First-principles data

Pb3S2Se2Sn [R-3m] / MACE-MPA-0 (machine-learned potential) (remark: without LO-TO splitting) / highest zone-center phonon: 226 cm-1
Hf4SnPbAs6 [I-42m], -0.8% biaxial strain in the (100) plane / optB88-vdW (remark: doubtful) / density of states within about 0.4 eV of the Fermi level: 0.390 states/eV per atom